NiV₂F₁₂ in P-1, neutral Ni on the vanadium site, 45-atom supercell by rVV10 -> net spin magnetisation per cell 7 Bohr magnetons, highest spin moment of any atom 1.813 Bohr magnetons
(100) Pb₂CdS₃ surface in Imm2, 4.2 Å thick film by PET-MAD-S 1.6 (machine-learned potential) -> γ_surf 0.23 J m-2
ordered Cd₀.₆Hg₀.₄S in Imm2 by DFT (PBEsol) (remark: doubtful: the gap is so narrow that the bands may be inverted) -> CBM effective mass 0.04 m_e
(100) PdPb₂ surface in I4/mcm, 17.2 Å thick film by DFT (r2SCAN) -> calculated bandgap energy 0.00 eV [experimental value: bulk PdPb2 (C16, I4/mcm): band gap 0 eV (a metal, no gap)]
Pd₃B in P6₃22 by LAK -> D(E) averaged from about 0.4 eV below to about 0.4 eV above E_F 0.337 states/eV per atom
SrTiF₆ (strontium hexafluorotitanate) in Fm-3m, (110) face, 9.1 Å thick film by HISS -> ionization potential 10.42 eV
A15 Nb₃Si in Pm-3n, Ca-for-Nb substitution, site fraction 1/24 by r2SCAN+SOC -> substitutional energy 2.43 eV
(11-20) V₂SiN₂S₂ surface in P-6m2, 7.5 Å thick film by DFT (r2SCAN) -> γ_surf 1.49 J m-2
NbCl3I in C2/m by r2SCAN+D3(BJ) -> calculated widest band gap in the vicinity of the Fermi level 1.180 eV, calculated occupied-unoccupied gap 1.180 eV
Fe₂CoSnN in P4/mmm, neutral N on the Sn site, 30-atom supercell by DFT (PBEsol) (remark: doubtful: the average over energy may be far from the value at the Fermi level itself, and can even change the other way) -> D(E) averaged from about 0.4 eV below to about 0.4 eV above E_F 0.984 states/eV per atom
MAX-phase Mo₂GaC, Si-for-C substitution, site fraction 1/8 by DFT (r2SCAN) -> D(E) averaged from about 0.4 eV below to about 0.4 eV above E_F 0.509 states/eV per atom
(0001) Pd₂Se₃ surface in R-3c, 8.2 Å thick film by DFT-LDA -> electron work function 5.43 eV